| Compound | System | Functional | Remark | Result |
|---|---|---|---|---|
| HF-induced scission of the Ge–O linkage of GeH₃-OH in the aqueous phase | associative attack at 1 molar etchant, with 3 more water molecules included explicitly | ωB97M-V/SMD//B3LYP-D4 | this method missed its lab check | ΔG‡ component at 25 °C from the electronic energy in vacuum 45.3 kJ mol⁻¹; continuum solvation component of the Gibbs free energy barrier at 25 °C -30.2 kJ mol⁻¹; ZPE contribution to ΔG‡ at 25 °C 5.9 kJ mol⁻¹; thermal correction to ΔH‡ at 25 °C (ZPE not included) -0.5 kJ mol⁻¹; entropic component of the activation free energy (−TΔS, 25 °C) 45.2 kJ mol⁻¹ |
| hydrogenated amorphous silicon, with 10% H (modelled as H12Si108) | reaction Si-H + H2 → Si-H + H2 of one molecule with one Si-H bond, at one 1.5 Å bond picked for a low transition state, with the attacked Si bonded to 1 H and 3 Si, and the leaving H to 1 Si, in the product | r2SCAN+rVV10 | a learned potential made the glass | Bader charge on the attacked Si atom 0.51 e; Bader charge q of the attacking H from the incoming molecule -0.62 e |
| an O vacancy in a stack of amorphous HfO2 between TiN(001) electrodes | 4.3 Å from the electrode's outer plane at interface 1, in the amorphous HfO2, at a site bonded to 2 Hf, 8.6×10¹³ per cm² | HSE | one site in one model; only metastable here; far spins add noise; not checked against measurements | defect formation energy at the electrode Fermi level, referenced to O₂ molecules 6.27 eV; O scavenging energy with the electrode interior taking up this site's O interstitially (negative = energy gain) 7.93 eV; energy cost of moving oxygen from this site into an existing nitrogen vacancy in the electrode (negative when favourable) 2.24 eV; energy to move O from this site to the nearer interface (negative if favorable) 2.28 eV |
| HfO₂ (polar orthorhombic Pca2₁) doped with Sr on 3.12% of the cation sublattice and charge-balanced by vacancies on 1.56% of O sites | film constrained in plane to the (111) net of the polar phase, biaxially strained by +1%, own lowest-energy orientation, alloy modeled by one Hf₃₁SrO₆₃ SQS | GGA-PBEsol | not checked against measurements | film energy relative to the polar orthorhombic phase (Pca2_1) film 0.0 meV per formula unit |
| gas-phase reaction GaCl2(OtBu) → GaCl2 + OtBu | - | a collision-limit estimate on ωB97M-V//PBE0-D3(BJ) | not checked against measurements | log10(k∞,max/s⁻¹) at 200 °C -20.1; log10(k∞,max/s⁻¹) at 300 °C -13.2; log10(k∞,max/s⁻¹) at 400 °C -8.3 |
| Si(100) (2×1) reconstructed surface with every dimer atom capped by one H | reaction Si-H* + HfCl4 → Si-Cl* + HfHCl3 at a full inhibitor layer of butylphosphonic acid (bound by BuPO3H2 + H* → PC4H10O3* + H2; 5.1 per nm²), less one molecule per cell,, 1.18 nm² periodic slab, gas held at 10 Pa | transition-state theory on r2SCAN+rVV10 | not checked against measurements; with estimated vibrations | log10(net TOF / s⁻¹) at 150 °C, without competing reactions -9.9; log10(net TOF / s⁻¹) at 250 °C, without competing reactions -7.8; log10(net TOF / s⁻¹) at 350 °C, without competing reactions -6.5 |
| the gas-phase reaction Si(nPr)(OMe)3 → SiH(OMe)3 + propene | - | transition-state theory on r2SCAN-D4//PBE0-D3(BJ) | not checked against measurements | base-10 logarithm of the high-pressure limiting rate constant (in s⁻¹) at 200 °C -21.5; base-10 logarithm of the high-pressure limiting rate constant (in s⁻¹) at 300 °C -15.5; base-10 logarithm of the high-pressure limiting rate constant (in s⁻¹) at 400 °C -11.2 |
| H-terminated 4H-SiC(0001) with bilayer steps | band of the bend of CH bonded to three Si (4 modes per cell) at the reacting site before the step H* + H* → H2(g) (at two neighbouring atoms of a step's edge (C-H and C-H); with very narrow terraces), cell area 2.6 nm² | rev-vdW-DF2 | - | mean harmonic wavenumber weighted by IR intensity 937 cm-1 |